{"compound": "bcc Mo Σ11 (332)[1-10] symmetric tilt grain boundary containing W", "system": "on the most open Mo site of the GB, 1 solute/0.93 nm²", "method": "r²SCAN", "remark": "this method missed its lab check", "energy of the segregated solute minus that of the solute on a substitutional site in bulk Mo [eV]": 0.12}